DFT results

Task: estimate the MACE-MPA-0 (machine-learned potential) result for MnVO4 (space group Cmcm) (+3% uniaxial strain along [100]) (remark: doubtful: it relaxed to a cell whose proportions differ from the given one's by over 8%).
Answer: strain-induced change in total energy 4.739 meV per atom and uniaxial normal stress (compression negative) 4.069 GPa

Q: What does PBEsol give for BaSrHfSnO6 (space group F-43m) (-0.75% uniaxial strain along [110])?
A: The strain-induced change in total energy is 0.635 meV per atom and the uniaxial normal stress (compression negative) is -1.790 GPa.

Task: estimate the MACE-MPA-0 (machine-learned potential) result for W4FeNiB4 (space group C2/m) ((100)-plane biaxial strain: -1.5%).
Answer: strain-induced change in total energy 10.06 meV per atom and average in-plane stress (σ_xx + σ_yy)/2 (tensile > 0) -10.48 GPa

Q: What does PBEsol give for Ca3GeS (space group Imma) (under uniaxial strain of -4.5% in the [010] direction)?
A: The strain-induced change in total energy is 9.829 meV per atom and the uniaxial normal stress (compression negative) is -2.671 GPa.